DFT results

1. ScGa₄AlP₆ in P3m1, No. 156: PET-OMAD-S (machine-learned potential) mean atomic volume 21.0 Å3/atom
2. InAl3As2Sb2 in R3m, at 3 GPa: PET-OMAD-S (machine-learned potential) mean atomic volume 26.0 Å3/atom
3. La3LuS4TeSe in P1: SG4 mixing energy relative to Lu₄S₄TeSe and La₄S₄TeSe in the C2/m structure 19.51 meV atom⁻¹
4. Sr₃Ca₃GeO₈ in C2/m, No. 12, (001) biaxial strain, ε_∥ = +3%, ε_⊥ = 0: r²SCAN lowest zone-center optical phonon frequency (negative if imaginary) 61.53 cm-1, average ε_∞ 3.406, long-wavelength index of refraction (isotropic average) 1.846
5. TaNb2Mo3 in P4/mmm: HSE computed VBM–CBM gap 0.00 eV
6. Cs6Au4BrCl in I4/mmm: r²SCAN (remark: without LO-TO splitting) highest phonon wavenumber at q = 0 (without LO–TO splitting) 104 cm-1
7. Ca₃Sc₂O₆ in I4/mmm, No. 139: vdW-DF2 m_h* (harmonic average over directions) 1.341 m0
8. ordered LiAlSe₀.₅Te₁.₅ in P3m1, No. 156, fixed In₂Al₂SeTe₃ cell: rMS-RPBEl (remark: doubtful: so small a gap may close between the k-points) computed VBM–CBM gap 0.05 eV